First-principles data

| compound | symmetry | case | method | remark | result | experiment |
|---|---|---|---|---|---|---|
| MgCdZnO<sub>3</sub> | P3m1 | Li<sub>Mg</sub> center, 1 in every 4 substituted | hybrid DFT (HSE06) | doubtful | net μ<sub>spin</sub> per cell 0.060 μB; largest on-site spin moment 0.195 μB | - |
| KRbAgAlF6 | F-43m | - | DFT (LDA) | - | isotropic shear modulus μ (Hill approximation) 17.66 GPa; aggregate Young's modulus Y (VRH) 48.83 GPa; VRH Poisson's ratio 0.382; longitudinal acoustic velocity (polycrystalline average) 4.593 km/s; polycrystalline transverse sound velocity 2.005 km/s; θ<sub>D</sub>^el 278.9 K | - |
| InAlAsP | Cm | - | PET-OMAD-S (machine-learned potential) | - | energy relative to the composition-weighted average of InAlAs<sub>2</sub> and InAlP<sub>2</sub> in their Cm forms 2.735 meV per atom | - |
| Ti<sub>2</sub>NbAlC<sub>2</sub> | P3m1 | V<sub>Nb</sub><sup>0</sup> center (3-fold site), 48-atom supercell | DFT (r2SCAN) | doubtful: the average over energy may be far from the value at the Fermi level itself, and can even change the other way | density of states N(E) averaged over approximately E<sub>F</sub> ± 0.4 eV 0.350 states/eV per atom | - |
| rutile-type ruthenium dioxide (001) | - | slab thickness = 6.2 Å | SevenNet-l3i5 (machine-learned potential) | - | surface energy γ 1.89 J m⁻² | - |
| InGaAs<sub>2</sub> (11-20) | P3m1 | slab thickness = 10.5 Å | r²SCAN+D4 | - | E<sub>vac</sub> − E<sub>VBM</sub> 5.23 eV | - |
| L10 iron palladium (110) | - | slab thickness = 9.4 Å | RPBE | - | workfunction 4.39 eV | - |
| InAlN<sub>2</sub> (100) | Pna2<sub>1</sub> | slab thickness = 14.3 Å | PET-OMat-S (machine-learned potential) | - | surface energy γ 1.61 J m⁻² | - |
| cubic double perovskite cesium silver indium bromide | - | V<sub>In</sub><sup>0</sup> center, 40 atoms per supercell, pure elements as reference | PET-OMat-S (machine-learned potential) | - | formation energy 3.60 eV | - |
| CoRu (110) | P4/mmm | slab thickness = 3.6 Å | r²SCAN+rVV10 | doubtful | workfunction 4.73 eV | - |
| CoNi<sub>2</sub>Cu (110) | P4mm | slab thickness = 7.1 Å | DFT (LDA) | - | workfunction 4.71 eV | - |
| molybdenum monocarbide (10-10) | P6<sub>3</sub>/mmc | slab thickness = 7.5 Å | DFT-PBE | - | density of states N(E) averaged over approximately E<sub>F</sub> ± 0.2 eV 0.430 states/eV per atom | - |
| LaNi2P2 | I4/mmm | neutral P vacancy, 25-atom cell, from the pure elements | DFT-PBE | - | formation energy 2.30 eV | - |
| yttrium oxychloride | P4/nmm | Se<sub>Cl</sub> center, biaxial ε<sub>∥</sub> = -1.5% on (001), doping level 1/8 | DFT-PBEsol | - | net μ<sub>spin</sub> per cell 1 μB; largest on-site spin moment 0.410 μB | - |
| PtSeTe (10-10) | P-3m1 | slab thickness = 13.6 Å | DFT-PBEsol | - | average nearest-neighbor distance 2.571 Å; slab thickness between the outermost nuclei 12.23 Å; closest atom–atom distance 2.491 Å | - |
| wurtzite zinc selenide (10-10) | P6<sub>3</sub>mc | slab thickness = 7.0 Å | PET-OMAD-S (machine-learned potential) | - | surface energy γ 0.35 J m⁻² | ZnSe (F-43m): surface energy 0.6 J/m² ((110) face, fracture energy, fracture experiments) |
| TiMoSi<sub>4</sub> | P2/c | - | DFT-PBE | - | density of states N(E) averaged over approximately E<sub>F</sub> ± 0.4 eV 0.400 states/eV per atom | - |
| Mo2RuIrO8 | Cmmm | neutral Mo vacancy, 24-atom cell | DFT-PBE | doubtful: the average over energy may be far from the value at the Fermi level itself, and can even change the other way | density of states N(E) averaged over approximately E<sub>F</sub> ± 0.4 eV 0.525 states/eV per atom | - |
| SiGeO<sub>4</sub> (100) | P2<sub>1</sub> | slab thickness = 13.0 Å | DFT-PBEsol | - | calculated band-gap energy 1.33 eV | - |
| MnBi<sub>2</sub>Te<sub>4</sub> | R-3m | V<sub>Te</sub><sup>0</sup> center (3-fold site), in-plane strain: +3% biaxial, plane: (0001), cell size: 28 atoms, μ<sub>i</sub> = μ<sub>i</sub>(pure element) | PET-OMat-S (machine-learned potential) | doubtful: it includes the strain energy of another functional's geometry | formation energy 1.35 eV | - |
| ScPdZnAl (110) | F-43m | slab thickness = 9.0 Å | PET-OMAD-S (machine-learned potential) | - | surface energy γ 1.31 J m⁻² | - |
| AlAsN<sub>2</sub>O | Cc | Hg<sub>Al</sub> center, 1 in every 6 substituted | r²SCAN+D3(BJ)-ATM | doubtful: it includes the strain energy of another functional's geometry | substitution energy E<sub>sub</sub> 8.06 eV | - |
| TaSnS<sub>4</sub> | - | nanosheet | DFT-PBE | doubtful | density of states N(E) averaged over approximately E<sub>F</sub> ± 0.4 eV 0.309 states/eV per atom | - |
| Ti<sub>2</sub>PBr (11-20) | P-6m2 | slab thickness = 10.1 Å | DFT-PBE | - | surface energy γ 1.13 J m⁻² | - |